Crystal	Symmetry	Functional	Result
BeHg3Te4	P-43m	r²SCAN+rVV10	shear modulus μ 17 GPa; E-modulus 46 GPa
Mo7Al8FeO24	Pm	r²SCAN+U	mass density 4.64 g/cm³; decomposition energy ΔE_d (compound minus competing phases) 94 meV per atom
Ti5RbO8	Pm	r2SCAN meta-GGA	bulk modulus 109 GPa
Al3LaC3	Pnma	r2SCAN meta-GGA	computed bandgap 0.2 eV